Simulation summary

Compound & System & Theory & Remark & Result \\
\hline
clean (111) surface of copper & reaction Hhfac → hfac* + H* (by O-H scission; Hhfac = hexafluoroacetylacetone (enol)), surface cell area 0.88 nm², p = 10 Pa & transition-state theory on optB88-vdW//r2SCAN+rVV10 & r2SCAN+rVV10 missed its lab check on sticking probabilities & Arrhenius activation energy for reaction from the adsorbed state (250 °C) 0.34 eV; decadic logarithm of the rate coefficient in s⁻¹ for reaction out of the adsorbed state at 250 °C 10.8; log10(k_−1/s⁻¹) for the reverse step at 250 °C 4.9; log10 of the reaction probability at 250 °C -5.3 \\
low quartz (SiO$_2$) & complex formed by the Li interstitial and B on the Si site (Li$_{\mathrm{i}}$–B$_{\mathrm{Si}}$), charge state 0, slightly distorted from C2 to C1 symmetry & PBEsol at r2SCAN's lattice & - & interatomic distance d_B–O from the defect B, averaged over 2 adjacent O atoms 1.442 Å \\
H at an interstitial site in amorphous In-Ga-Zn oxide (In:Ga:Zn = 1:3:2 at. ratio) & total charge +1, hydroxyl O with neighbours Ga (1.89 Å) and Zn (2.10 Å), 2.72 Å between H and the next O & r²SCAN & a learned potential made the glass; this method's wavenumbers just missed their lab check & harmonic wavenumber of the O–H stretching mode 3692 1/cm; oxygen–hydrogen bond length 0.970 Å; QTAIM charge of H 0.59 e \\
CH$_2$CH* → CH$_2$C* + H* on C49 TiSi$_2$(021) (Si-terminated, a < c < b setting) & - & rev-vdW-DF2 & - & length of the breaking C-H bond in the transition state 1.60 Å; magnitude of the imaginary frequency at the transition state in the rigid-slab approximation 973 1/cm; net Bader charge of the adsorbate at the transition state -1.67 e; ΔZPE‡ (forward) -0.18 eV \\